Calculated properties

r2SCAN + spin-orbit coupling run on Y₂SnS₄ [No. 227] finished: spin splitting of the valence band = 0.00 meV, valence-band spin-splitting strength αv = 0.00 eV Å, conduction-electron spin splitting = 0.00 meV, conduction-band spin-splitting constant α = 0.00 eV Å
r2SCAN+rVV10 run on TlAlSe₂ [No. 15] finished: mean atoms-in-molecules (AIM) basin volume for Tl = 30.9 Å^3, mean atoms-in-molecules (AIM) basin volume for Al = 6.1 Å^3, mean atoms-in-molecules (AIM) basin volume for Se = 36.9 Å^3
r2SCAN+rVV10 run on La₃AsTe₂ [No. 71] finished: mean atoms-in-molecules (AIM) basin volume for La = 24.2 Å^3, mean atoms-in-molecules (AIM) basin volume for As = 36.8 Å^3, mean atoms-in-molecules (AIM) basin volume for Te = 42.0 Å^3
r2SCAN+rVV10 run on PbGa₂NpBr₈ [No. 10] finished: energy above the ground-state hull = 154 meV/atom, cohesive energy of the solid = 3.24 eV/atom, density = 4.87 g/cc, SOC-corrected formation energy = -1.048 eV/atom
r2SCAN run on Tm₅Tl₃ [No. 193] finished: DOS at EF = 1.00 per eV per atom
r2SCAN run on TiPtGa [No. 194] finished: formation enthalpy = -0.89 eV/atom
r2SCAN run on CuCrTiS4 [Imma] finished: Cr quadrupolar coupling constant CQ (absolute value) = 4.11 MHz, highest pure quadrupole resonance frequency of chromium = 2.30 MHz, electric field gradient Vzz at Ti = 1.11 ×10²¹ V/m², EFG asymmetry parameter η at the Ti site = 0.29, Ti quadrupolar coupling constant CQ (absolute value) = 6.62 MHz, highest pure quadrupole resonance frequency of titanium = 1.41 MHz
r2SCAN run on Sc₈Fe₂Au [No. 12] finished: density of states at the Fermi level with spin-orbit coupling = 0.70 per eV per atom
r2SCAN+rVV10 shifted to the HSE06 gap run on C₇H₆N₂O₃ [No. 14] finished: absorption threshold for vertical transitions at α = 1 μm⁻¹ = 2.95 eV, theoretical excess of the optical onset over the energy gap = 0.04 eV, absorption threshold for vertical transitions at α = 10 μm⁻¹ = 3.98 eV, α at 589 nm (direct transitions only) = 0.00 per μm, ideal PCE at 0.5 μm absorber thickness (direct transitions only) = 4.9 %
r2SCAN run on La₃Cu₄Ag₂ [No. 12] finished: Bader partial charge averaged over La sites = 1.45 e, Bader partial charge averaged over Cu sites = -0.66 e, Bader partial charge averaged over Ag sites = -0.86 e
r2SCAN run on CaUO₂(SeO₃)₂ [No. 2] finished: C44 = 18.9 GPa, C55 = 36.9 GPa, C66 = 23.4 GPa, C14 = 1.3 GPa, C15 = 11.3 GPa, C16 = -2.3 GPa
r2SCAN run on Rh5In2As [Pbam] finished: cell volume per atom = 15.3 A^3/atom
r2SCAN run on Li2ScSbO [P4/mmm] finished: formation enthalpy = -1.77 eV/atom
r2SCAN+rVV10 shifted to the HSE06 gap run on Tl₂CeAg₂Te₄ [No. 12] finished: n (λ = 589 nm, E nearly ⊥ ab) = 3.76, refractive index n along [010] at λ = 589 nm = 3.56, index of refraction at 5° to the a-axis for a wavelength of 589 nm = 3.55
r2SCAN shifted to the HSE06 gap run on NaCaCuF₆ [No. 163] finished: absorption threshold for vertical transitions at α = 1 μm⁻¹ = 4.31 eV, theoretical excess of the optical onset over the energy gap = 0.13 eV, absorption threshold for vertical transitions at α = 10 μm⁻¹ = 4.37 eV, α at 589 nm (direct transitions only) = 0.00 per μm, ideal PCE at 0.5 μm absorber thickness (direct transitions only) = 0.0 %
HSE06 run on C₉H₇NS [No. 19] finished: theoretical E_gap = 3.73 eV
r2SCAN run on Ta5W4Mo [P4/mmm] finished: unscreened free-electron (Drude) plasma energy = 7.62 eV, minimum principal-axis bare plasma energy ħω_p,min = 7.17 eV, plasmonic quality factor −ε1/ε2 at 633 nm = 0.21, total solar absorptance of an opaque surface = 35 %, daylight transmittance of a 10 nm film = 28 %, width of the hyperbolic frequency range = 0.00 eV
HSE06 run on CsCaCrF₆ [No. 74] finished: theoretical lowest direct bandgap = 5.41 eV
r2SCAN+U run on MgCrSi₂O₆ [No. 14] finished: b-axis hole effective mass = 9.8 mₑ
r2SCAN+U+rVV10 run on MnGeO₂ [No. 4] (remark: elastically unstable) finished: density = 5.11 g/cc
r2SCAN run on SrNi₂Al₃ [No. 63] finished: Ni 3d orbital occupancy per atom = 8.9, mean energy of the filled nickel 3d states measured from the Fermi level = -2.14 eV, Al 3p orbital occupancy per atom = 2.5, mean energy of the filled aluminum 3p states measured from the Fermi level = -2.97 eV
r2SCAN run on CaHfZn₂ [No. 123] finished: Hf quadrupolar coupling constant CQ (absolute value) = 1776 MHz, highest pure quadrupole resonance frequency of hafnium = 381 MHz, electric field gradient Vzz at Zn = 1.46 ×10²¹ V/m², EFG asymmetry parameter η at the Zn site = 0.00, Zn quadrupolar coupling constant CQ (absolute value) = 4.30 MHz, highest pure quadrupole resonance frequency of zinc = 1.29 MHz
r2SCAN run on CuAg₂Zn₈ [No. 12] finished: Bader partial charge averaged over Cu sites = -0.20 e, Bader partial charge averaged over Ag sites = -0.31 e, Bader partial charge averaged over Zn sites = 0.10 e
r2SCAN run on Sc₄In₃Sn [No. 51] finished: DOS at EF = 0.63 per eV per atom